Calculated properties

interstitial H in a stack of amorphous Al2O3 between Mo(110) electrodes with 6.2 more O per nm², 1.1 Å from the electrode's outer plane at interface 1, 8.9×10¹³ per cm²
functional: LAK
remark: one site in one model; not checked against measurements
formation energy at the electrode's Fermi level (against H2 molecules): -0.54 eV

an O vacancy in a stack of amorphous ZrO2 between Pt(111) electrodes, 5.9 Å from the electrode's outer plane at interface 1, in the amorphous ZrO2, at a site bonded to 3 Zr, 9.9×10¹³ per cm²
functional: LAK
remark: one site in one model; the defect moves or rebonds away from this site; includes another atom's leaving its site; only metastable here; includes a wider rearrangement of the stack; a lone defect's would differ; run without spin; not checked against measurements
formation energy at the electrode's Fermi level (against O2 molecules): 2.95 eV
scavenging energy to move this site's O into the electrode (negative if favourable) (between the electrode's inner atoms): 3.85 eV
energy to move this site's O to the nearer interface (negative if favourable): 1.62 eV

Al on Zr's site in a stack of orthorhombic Hf0.5Zr0.5O2 between W(001) electrodes with 6.0 more O per nm², sheet concentration 7.5×10¹³/cm², in orthorhombic Hf0.5Zr0.5O2 at a position bonded to 7 oxygen atoms, 3.1 Å off the electrode's outermost atomic layer at interface 1
functional: HSE06
remark: one site in one model; a hybrid's energy for a metal is a doubtful reference; not checked against measurements
formation energy at the electrode's Fermi level (against fcc Al and hcp Zr): 1.76 eV

Al-for-W substitution in a metal-insulator-metal structure (W(110) electrodes, amorphous Al2O3, 6.2 excess O per nm²), at interface 1 in the electrode's terminating plane, bound to 2 O + 6 W, defect density 8.8×10¹³ per cm²
functional: HSE06
remark: one site in one model; includes a wider rearrangement of the stack; a hybrid's energy for a metal is a doubtful reference; not checked against measurements
formation energy at the electrode's Fermi level (against fcc Al and bcc W): -0.83 eV

interstitial H in a stack of amorphous Al2O3 between Ru(0001) electrodes, 3.1 Å inside the electrode from interface 1, 10.5×10¹³ per cm²
functional: LAK
remark: one site in one model; not checked against measurements
formation energy at the electrode's Fermi level (against H2 molecules): 0.38 eV

extra O atom at an interstitial site in a stack of monoclinic HfO2(010) between TiN(001) electrodes, in HfO2 (monoclinic), d = 6.4 Å from the outer electrode plane at interface 1, 9.4x10^13 cm^-2
functional: HSE06
remark: one site in one model; the defect moves or rebonds away from this site; includes another atom's leaving its site; includes a wider rearrangement of the stack; a lone defect's would differ; only one void was searched; not checked against measurements
formation energy at the electrode's Fermi level (against O2 molecules): -5.51 eV

Al on Ti's site in a stack of monoclinic ZrO2(010) between TiN(001) electrodes, in the electrode's outer plane at interface 1, at a site bonded to 5 N + 1 O, 9.2×10¹³ per cm²
functional: HSE06
remark: one site in one model; a hybrid's energy for a metal is a doubtful reference; not checked against measurements
formation energy at the electrode's Fermi level (against fcc Al and hcp Ti): 1.51 eV

interstitial O in a stack of amorphous SiO2 between Mo(110) electrodes with 1.8 more O per nm², at interface 1, 7.6 Å from the electrode's outer plane, in amorphous SiO2, 8.9×10¹³ per cm²
functional: HSE06
remark: one site in one model; the defect moves or rebonds away from this site; includes another atom's leaving its site; includes a wider rearrangement of the stack; a lone defect's would differ; only one void was searched; not checked against measurements
formation energy at the electrode's Fermi level (against O2 molecules): -3.61 eV